Crystal & Space group & System & Method & Remark & Result \\
\hline
w-AlN:Sc with Sc at 41.7% of cation sites & - & (0001)-oriented film at 0% biaxial strain, single Al28Sc20N48 special quasirandom structure, monodomain & r2SCAN+rVV10 & functionals disagree widely & piezoelectric tensor component e33 at fixed internal coordinates -0.50 C m⁻²; e33, ionic part 3.38 C m⁻² \\
HfZrO4 (HZO) & Pc & migration of the Fe interstitial, an ordered alloy, path: the lowest for long-range travel along one line, charge +3 & r2SCAN & a change of spin could lower the barrier; a rival form or path lies close; the supercell may bias an open shell's anisotropy; not checked against measurements & lowest principal value of the elastic dipole difference, saddle point minus orientation-averaged ground state (positive = expansive) -18.5 eV; second-largest eigenvalue of the migration dipole tensor P_sad − ⟨P_gs⟩, ground state averaged over its orientations, positive sign for dilation -6.3 eV; maximum eigenvalue of the elastic dipole difference P_saddle − ⟨P_gs⟩, with ⟨ ⟩ the average over orientations (positive = expansive) 15.2 eV \\
amorphous Al2SiO5 & - & reaction Si-O + H2O → Si-OH + H-O of one molecule with one Si-O bond, at one 1.6 Å bond picked as typical, with the attacked Si bonded to 4 O, and the leaving O to 2 Si at an angle of 137° to the bond & r2SCAN on r2SCAN+rVV10 geometries & not checked against measurements; a learned potential made the glass; other bonds change too; the search is unsure in glasses with a metal & pre-reactive complex energy relative to the separated reactants (free molecule and empty glass) -0.43 eV \\
Cu(111) (clean surface) & - & Ge atom (in C3H9GeO3; bonded to 3 O, and to Cu of the surface) of reacted Ge(OMe)4 (split into C3H9GeO3 (on Cu) and CH3O (on Cu)), adsorption density 1.14 nm⁻² & PBEsol ΔSCF on r2SCAN+rVV10 geometries & its lab check passed, but had no case like this; a 3p hole stands in for the 3d one; other products may be lower & Ge 3d5/2 XPS peak position on a Fermi-referenced binding-energy scale calibrated with one measured line 30.17 eV \\
reaction Ru(Me-amd)2* + H* → Ru(Me-amd)* + HMe-amd* on Ru(10-15) & - & HMe-amd: N,N'-dimethylacetamidine, Me-amd: N,N'-dimethylacetamidinate & rev-vdW-DF2 & the barrier may be far too high, as the path may not begin at the reactant's lowest pose & Ru–N distance in the transition state, breaking bond 2.36 Å; d_TS(N-H), forming bond 1.34 Å; rigid-slab imaginary frequency at the first-order saddle point, given as a positive number 1075 1/cm; net QTAIM charge on the adsorbate in the transition state -0.40 e; ZPE correction to the forward barrier -0.04 eV \\
Rh (rhodium metal) & Fm-3m & lattice vacancy & PBEsol & the same calculation in r2SCAN missed its lab check on diffusion in compounds, but not in pure metals & formation energy E_f 2.05 eV \\
the sublimation In2I6(s) → In2I6(g) & - & molecular crystal, space group P21/c, 2 formula units per primitive cell, hypothetical packing copied from the Ga analogue & r2SCAN-D4//rev-vdW-DF2 & the same calculation in rev-vdW-DF2 missed its lab check on differences between like compounds; the real compound may be bridged, and far less volatile & sublimation energy excluding zero-point and thermal contributions 104.1 kJ/mol; molar enthalpy of sublimation at T = 298 K 99.1 kJ/mol; van der Waals (D4) contribution to the static-lattice sublimation energy 65.7 kJ/mol \\
RuCl2(CO) surface species on a RuAl(100) slab with aluminum termination & - & - & r2SCAN+rVV10//rev-vdW-DF2 & the same calculation in rev-vdW-DF2 missed its lab check & E_f [Ru(s)/CH4(g)/H2O(g)/HCl(g)/H2(g) references] -1.34 eV \\
iPr-dad adsorbed on Al/Co-terminated CoAl(110) & - & iPr-dad: 1,4-diisopropyl-1,4-diazabutadiene & rev-vdW-DF2 & this method missed its lab check & adsorption energy, with more negative values meaning stronger binding -3.23 eV; formation energy relative to CH4(g), NH3(g) and H2(g) 5.06 eV \\
reaction Ta(N(CH3)2)4N* → Ta(N(CH3)2)4* + N* on N-terminated ε-TaN(10-11) & - & - & rev-vdW-DF2 & the saddle has no imaginary mode on a rigid slab; the barrier may be too low, as DFT didn't follow the whole path & Ta–N distance in the transition state, breaking bond 3.51 Å; net QTAIM charge on the adsorbate in the transition state -1.08 e; ZPE correction to the forward barrier -0.03 eV \\
reaction Al(CH3)3* → Al(CH3)2* + CH3* on Al/Ni-terminated NiAl(110) precovered with 1.2 iPr-amd per nm² & - & 1.64 nm² cell, iPr-amd: N,N'-diisopropylacetamidinate & harmonic transition-state theory on rev-vdW-DF2 & this method missed its lab check on clean surfaces' barriers; the saddle has no imaginary mode on a rigid slab; may be too fast, as any rise to the separated fragments isn't counted & log10(k_1/s⁻¹), forward step, T = 200 °C 11.7; log10(k_1/s⁻¹), forward step, T = 300 °C 11.9; log10(k_1/s⁻¹), forward step, T = 400 °C 12.1; log10 γ (reaction probability per gas-phase collision with the surface, no blocking by the layer, 300 °C) -2.4 \\
gas-phase dissociative ionization e⁻ + SiMe2(OSiMe3)2 → (CH3)3SiOSi(CH3)2OSi(CH2)(CH3)2 + H⁺ + 2 e⁻ & - & parent molecule: octamethyltrisiloxane & r2SCAN-D4//ωB97X-D3(BJ) & not checked against measurements & 0 K thermochemical threshold energy 17.70 eV \\
a free-standing (111) film of 5 cation layers cut from cubic P-43m HfO2 & - & with 4 H2O taken up on each face per 44 Å² cell & r2SCAN+rVV10 & not checked against measurements; the film left that phase as it relaxed, and what it became depends on the search; some molecules are loosely bound and turn easily; sensitive to the arrangement of H & mean length of the bonds from μ_2-OH to cations on the higher-vacuum-level face 2.14 Å; mean q_Bader of OH bound to 2 cations (face with higher E_vac) -0.68 e; mean Bader charge of H2O bound to no cations (at the face with the higher vacuum level) 0.00 e; average bond length of 1-fold cation-coordinated H2O at the termination with the higher vacuum level 2.34 Å; atoms-in-molecules (AIM) charge averaged over H2O species bonded to 1 cation on the face with the higher-lying vacuum level 0.01 e \\
reaction Bi(OH)2(g) → Bi(OH)(g) + OH(g) & - & - & ωB97M-V//ωB97X-D3(BJ) & not checked against measurements & bond dissociation energy D_0 2.73 eV \\
fluorinated w-ZnO(10-10) (11.9 F/nm²) & - & reaction Zn* + 2 F* + iPrOH(g) → Zn vacancy + ZnF(OiPr)(g) + HF(g) at a top Zn atom (originally bonded to 4 F and 1 O), A = 1.34 nm² per surface cell & ωB97M-V//r2SCAN+rVV10 & r2SCAN+rVV10 missed its lab check on which materials etch; the surface is metastable, as it has a lower form & ΔE_rxn per atom removed (overall reaction) 2.99 eV \\
scandium–gallium neutral-atom pair in isolation & - & spin treatment: unrestricted, state: lowest found & scalar-relativistic Hartree-Fock & unlike r2SCAN's & net unpaired electron count at an internuclear distance of 1.8 Å 4; net unpaired electron count at an internuclear distance of 2.4 Å 4 \\